Simulation summary

Q: What does transition-state theory on r2SCAN+rVV10 (no better than guessing on published processes) give for the initial uptake of MoCl5 after the inhibitor acetic acid (100 Pa; a layer with a one-molecule gap in each cell wherever it stays) on TiN(111) with a monolayer of O occupying the next N sites and an H:O ratio of 1:3 in that layer, versus amorphous SiO₂ with 4.1 OH per nm² (at 10 Pa precursor) (remark: this method missed its lab check on sticking probabilities; first steps on ideal surfaces, not a film's selectivity; one patch of a glass that a learned potential made; the slab has a lower form; this approach missed its lab check on selectivity; uptake on oxidised TiN is rough)?
A: The decimal log of the ratio of uptake rates on oxidized TiN and on SiO₂ at 250 °C is 6.4.